First-principles data

IrPtAl2 [Cmme] by PET-OMAD-S (machine-learned potential) → incompressibility 199 GPa
Rb5KO2Te [P4/mmm] by SevenNet-l3i5 (machine-learned potential) → incompressibility 14 GPa
RuCu₃Al₂ [Cmmm] by DFT-PBEsol → incompressibility 163 GPa
LaZn [Pm-3m] by DFT-PBEsol → incompressibility 53 GPa
Ba4SbTe2Br [I4/mmm] by DFT-PBEsol → incompressibility 29 GPa
MnIrCu2 [I4/mmm] by DFT-PBEsol → incompressibility 199 GPa
MgZrIrIn [F-43m] by DFT (LDA) → incompressibility 152 GPa
HfAgGa [P-6m2] by rev-vdW-DF2 → incompressibility 118 GPa